First-principles data

| Crystal | Space group | Case | Method | Result |
|---|---|---|---|---|
| AgCu₅Sn₂ | Pmm2, No. 25 | -0.8% isotropic strain within the (001) plane | DFT (r2SCAN) | lattice constant a 4.295 Å; density 9.283 g/cm³; mean distance to the nearest neighbour 2.641 Å; strain normal to the (001) plane 1.013 % |
| La₃Al | Pm3̄m, No. 221 | at the lattice parameters of La₃Sn | PBE+D3(BJ) | bulk modulus 36 GPa |